Na3BiO3 (sodium bismuth oxide) (space group I-43m, #217) | G0W0 from r2SCAN (with r2SCAN's spin-orbit coupling added) | calculated least direct gap by G0W0 with spin-orbit coupling 4.92 eV | calculated excess of the least direct gap over the band gap by G0W0 with spin-orbit coupling 0.06 eV